a-InGaZnO (In:Ga:Zn = 4:2:3), O atom (bonded to 2 In and 2 Ga; 2.86 Å from the defect) at an O vacancy holding two H (charge 0; as two H on metals; the missing O was bonded to 3 In and 1 Zn; nearest metals Zn at 2.1 Å, In at 2.2 Å, In at 2.3 Å, In at 2.5 Å and Zn at 3.1 Å) by r2SCAN (remark: such values missed their lab check; a learned potential made the glass) → quadrupole coupling C_Q of ¹⁷O 1.78 MHz, field-gradient asymmetry η 0.69
a-InGaZnO (In:Ga:Zn = 5:1:6), O atom (bonded to 1 In and 3 Zn; 2.87 Å from the defect) at interstitial H (charge -1; as a hydroxyl; nearest metals In at 2.2 Å, Zn at 2.4 Å, Zn at 2.5 Å, In at 2.5 Å and In at 2.9 Å) by r2SCAN (remark: such values missed their lab check; a learned potential made the glass; metals trap two of the electrons, and in HSE06 such forms are almost never as stable as charge +1; includes a lasting rearrangement of the glass) → quadrupole coupling C_Q of ¹⁷O 2.35 MHz, field-gradient asymmetry η 0.36
underdense amorphous InGaZnO4 of density 5.24 g/cm³, O atom (of a hydroxyl; neighbours Ga at 1.93 Å (which has 3 O), In at 2.09 Å (5 O), In at 2.62 Å (6 O); H at 1.012 Å; 1.01 Å from the defect) at interstitial H (charge -1; as a hydroxyl; nearest metals Ga at 2.5 Å, In at 2.6 Å, In at 2.8 Å, In at 2.8 Å and In at 3.1 Å) by HSE06 on r²SCAN geometries (remark: such values missed their lab check; a learned potential made the glass; metals trap two of the electrons, and in HSE06 such forms are almost never as stable as charge +1) → quadrupole coupling C_Q of ¹⁷O 5.28 MHz, field-gradient asymmetry η 0.61
amorphous In2O3, O atom (bonded to 3 In at 2.05 to 2.09 Å), defect-free, quenched sample 1 by HSE06 on r²SCAN geometries (remark: such values missed their lab check; a learned potential made the glass) → quadrupole coupling C_Q of ¹⁷O 5.48 MHz
a-InGaZnO (In:Ga:Zn = 3:1:2), O atom (bonded to 2 In, 1 Ga and 1 Zn; 3.63 Å from the defect) at interstitial H (charge -1; as a hydroxyl; nearest metals Ga at 2.4 Å, In at 2.6 Å, Zn at 2.7 Å, In at 2.7 Å and In at 2.9 Å) by r2SCAN (remark: such values missed their lab check; a learned potential made the glass; metals trap two of the electrons, and in HSE06 such forms are almost never as stable as charge +1; includes a lasting rearrangement of the glass) → quadrupole coupling C_Q of ¹⁷O -2.07 MHz, field-gradient asymmetry η 0.67
amorphous Ga2O3 (a-Ga2O3), O atom (bonded to 3 Ga at 1.86 to 1.90 Å), defect-free, quenched sample 1 by LAK on r²SCAN geometries (remark: such values missed their lab check; a learned potential made the glass) → quadrupole coupling C_Q of ¹⁷O 5.96 MHz
amorphous In-Ga-Zn oxide (In:Ga:Zn = 1:3:2), O atom (bonded to 2 Ga and 1 Zn; 3.44 Å from the defect) at interstitial H (charge +1; as a hydroxyl; nearest metals Zn at 2.5 Å, In at 2.7 Å, Zn at 2.8 Å, Ga at 3.0 Å and Zn at 3.0 Å) by HSE06 on r²SCAN geometries (remark: such values missed their lab check; a learned potential made the glass) → quadrupole coupling C_Q of ¹⁷O 4.39 MHz
a-InGaZnO (In:Ga:Zn = 2:2:1), O atom (bonded to 2 In and 1 Ga at 1.85 to 2.11 Å), defect-free, quenched sample 4 by r²SCAN with semicore states (remark: such values missed their lab check; a learned potential made the glass) → quadrupole coupling C_Q of ¹⁷O 4.55 MHz
amorphous In-Zn-O with In:Zn = 1:1, O atom (bonded to 1 In and 3 Zn at 1.93 to 2.18 Å) (the lower in coupling of 2 such), defect-free, quenched sample 2 by r2SCAN (remark: such values missed their lab check; a learned potential made the glass) → quadrupole coupling C_Q of ¹⁷O -2.01 MHz, field-gradient asymmetry η 0.88
a-InGaZnO (In:Ga:Zn = 1:3:6), O atom (bonded to 2 Ga and 1 Zn; 2.98 Å from the defect) at an O vacancy (charge 0; the missing O was bonded to 1 In, 2 Ga and 1 Zn; nearest metals Ga at 1.6 Å, Ga at 1.7 Å, Zn at 1.8 Å, In at 2.8 Å and Ga at 3.2 Å) by HSE06 on r²SCAN geometries (remark: such values missed their lab check; a learned potential made the glass) → quadrupole coupling C_Q of ¹⁷O 4.98 MHz
amorphous In-Ga-Zn oxide (In:Ga:Zn = 1:1:2), O atom (bonded to 2 In and 1 Ga; 2.86 Å from the defect) at an O vacancy (charge 0; the missing O was bonded to 1 Ga and 3 Zn; nearest metals Ga at 1.4 Å, Zn at 1.7 Å, Zn at 2.0 Å, Zn at 2.2 Å and In at 2.9 Å) by LAK on r²SCAN geometries (remark: such values missed their lab check; a learned potential made the glass) → quadrupole coupling C_Q of ¹⁷O 4.75 MHz
a-InGaZnO (In:Ga:Zn = 2:1:1), O atom (bonded to 4 In; 2.95 Å from the defect) at an O vacancy (charge +2; the missing O was bonded to 3 In and 1 Zn; nearest metals In at 2.2 Å, In at 2.6 Å, Zn at 2.7 Å, In at 2.7 Å and In at 3.3 Å) by LAK on r²SCAN geometries (remark: such values missed their lab check; a learned potential made the glass; includes a lasting rearrangement of the glass) → quadrupole coupling C_Q of ¹⁷O -2.54 MHz
a-InGaZnO (In:Ga:Zn = 1:1:4), O atom (bonded to 1 In and 3 Zn; 3.16 Å from the defect) at an O vacancy holding two H (charge +2; as one H on metal and a hydroxyl; the missing O was bonded to 1 Ga and 2 Zn; nearest metals Ga at 1.8 Å, Zn at 1.9 Å, Zn at 2.9 Å, Ga at 3.3 Å and Zn at 3.4 Å) by HSE06 on r²SCAN geometries (remark: such values missed their lab check; a learned potential made the glass) → quadrupole coupling C_Q of ¹⁷O -2.95 MHz
a-InGaZnO (In:Ga:Zn = 10:1:1), O atom (bonded to 3 In and 1 Zn; 3.54 Å from the defect) at interstitial H (charge -1; as a hydroxyl; nearest metals In at 2.4 Å, In at 2.5 Å, In at 2.6 Å, In at 2.7 Å and In at 2.9 Å) by HSE06 on r²SCAN geometries (remark: such values missed their lab check; a learned potential made the glass; the structure isn't a minimum in HSE06; it may ionize in a larger cell; metals trap two of the electrons, and in HSE06 such forms are almost never as stable as charge +1; includes a lasting rearrangement of the glass) → quadrupole coupling C_Q of ¹⁷O -2.69 MHz
a-InGaZnO (In:Ga:Zn = 1:2:1), O atom (bonded to 2 Ga and 1 Zn; 2.88 Å from the defect) at an O vacancy (charge 0; the missing O was bonded to 2 Ga and 1 Zn; nearest metals Zn at 1.6 Å, Ga at 1.6 Å, Ga at 1.6 Å, Ga at 3.1 Å and Ga at 3.3 Å) by HSE06 on r²SCAN geometries (remark: such values missed their lab check; a learned potential made the glass) → quadrupole coupling C_Q of ¹⁷O 5.49 MHz
amorphous In-Ga-O with In:Ga = 3:1, O atom (bonded to 3 In at 2.11 to 2.22 Å), defect-free, quenched sample 4 by r²SCAN with semicore states (remark: such values missed their lab check; a learned potential made the glass) → quadrupole coupling C_Q of ¹⁷O 3.83 MHz